Simulation summary

r²SCAN predicts that Zn$_{2}$SeTe in R$\bar{3}$m has a density of 6.634 g/cm³, a mean NN distance of 2.728 Å, an a-axis length of 3.879 Å, a lattice parameter c of 19.44 Å and an average distance from the Zn site to its 6 nearest neighbors of 2.766 Å.

GGA-PBEsol predicts that TiNi$_{3}$Al$_{2}$ in P4/mmm has a density of 6.320 g/cm³, a mean NN distance of 2.488 Å, an a-axis length of 2.832 Å, a lattice parameter c of 9.103 Å and an average distance from the Ni site to its 8 nearest neighbors of 2.514 Å.

r²SCAN gives Ni$_{8}$SnGe in C2/m a density of 8.614 g/cm³, a mean NN distance of 2.401 Å, an a-axis length of 6.913 Å, a cell parameter along the b axis of 6.830 Å, a lattice parameter c of 5.660 Å and a β angle of the conventional unit cell of 107.6 °.

r²SCAN gives ZnTe in P3m1 a density of 5.606 g/cm³, a mean NN distance of 2.646 Å, an a-axis length of 4.319 Å, a lattice parameter c of 28.31 Å and an average distance from the Te site to its 4 nearest neighbors of 2.648 Å. In the lab, ZnTe (zincblende, F-43m) shows a density of 5.65 g/cm³ (300 K).

r²SCAN predicts that Ta4Re in R-3m has a density of 17.60 g/cm³, a mean NN distance of 2.774 Å, an a-axis length of 4.580 Å, a lattice parameter c of 14.18 Å and an average distance from the Re site to its 8 nearest neighbors of 2.785 Å.

r²SCAN gives BaMgAu in P-6m2 a density of 6.301 g/cm³, a mean NN distance of 3.052 Å, an a-axis length of 4.767 Å, a lattice parameter c of 4.801 Å and an average distance from the Au site to its 3 nearest neighbors of 2.752 Å.

r²SCAN predicts that NaAlTe2 in R-3m has a density of 4.668 g/cm³, a mean NN distance of 2.924 Å, an a-axis length of 4.086 Å, a lattice parameter c of 22.52 Å and an average distance from the Te site to its 3 nearest neighbors of 2.823 Å.

HSE gives Sc$_{2}$CuAgSn$_{2}$S$_{6}$ in Cm a density of 4.346 g/cm³, a mean NN distance of 2.445 Å, an a-axis length of 13.71 Å, a cell parameter along the b axis of 3.785 Å, a lattice parameter c of 10.18 Å and a β angle of the conventional unit cell of 91.96 °.